Simulation summary

Formula & Symmetry & Functional & Result \\
\hline
K2AuTlO & P21/m & r2SCAN+rVV10 & electron m* (∥ b) 0.18 m₀; electron m* at 16° relative to [101] 0.90 m₀; electron m* at 18° relative to [101̄] 5.4 m₀ \\
monoclinic LaAtBr₂ & P2₁/m, no. 11 & r2SCAN + spin-orbit coupling & spin splitting of the valence band 0.00 meV; valence-band linear Rashba/Dresselhaus spin-splitting coefficient 0.00 eV Å; spin splitting of the conduction band 0.00 meV; k-linear conduction-band spin-splitting coefficient 0.00 eV Å \\
Zn2P2S6 & R-3 & r2SCAN+rVV10 & mean Bader basin volume V_Bader of Zn 11.2 Å^3; mean Bader basin volume V_Bader of P 11.0 Å^3; mean Bader basin volume V_Bader of S 25.4 Å^3 \\
trigonal Cs₃LaSb₂O₆ & P3̄m1, no. 164 & DFT-r2SCAN & Sb 5s orbital occupancy per atom 1.3; mean energy of the filled antimony 5s states measured from the valence band edge -6.24 eV; Sb 5p orbital occupancy per atom 1.8; mean energy of the filled antimony 5p states measured from the valence band edge -2.79 eV; O 2p orbital occupancy per atom 5.0; mean energy of the filled oxygen 2p states measured from the valence band edge -1.84 eV \\
NbVB & I4/mmm & DFT-r2SCAN & L* value 79; a* coordinate in CIELAB color space -1; CIELAB b* 4; CIELAB chroma C* 4 \\
CsDyZnS3 & Cmcm & r2SCAN+rVV10 shifted to the HSE06 gap & static refractive index n(0) 2.17; high-frequency dielectric constant 4.70; real part of the complex refractive index at 589 nm 2.25; optical anisotropy Δn in the long-wavelength limit 0.098; birefringence Δn at 589 nm 0.117; Abbe value 18 \\
monoclinic Ba₂In₂Sn₂As & C2/m, no. 12 & DFT-r2SCAN & magnitude of the In quadrupole coupling constant 164 MHz; highest pure quadrupole resonance frequency of indium 27.2 MHz; electric field gradient Vzz at Sn -18.4 ×10²¹ V/m²; asymmetry parameter of the electric field gradient at Sn 0.38; electric field gradient Vzz at As 20.1 ×10²¹ V/m²; asymmetry parameter of the electric field gradient at As 0.01 \\
monoclinic RbKAgSb & P2₁/m, no. 11 & r2SCAN+rVV10 & magnitude of the Sb quadrupole coupling constant 122 MHz; highest pure quadrupole resonance frequency of antimony 33.6 MHz \\